Compound; Theory; Remark; Activation barrier from the adsorbed reactant [eV]
CF3C(O)2CHC(CF3)O* fragmentation step giving CHC(CF3)O* + CF3C(O)O* on an Ru(0001) slab; optB88-vdW//rev-vdW-DF2; the same calculation in rev-vdW-DF2 missed its lab check; 0.47
CH2CHCC* → CHCHCC* + H* on Mo(111); RPBE//rev-vdW-DF2; -; 0.70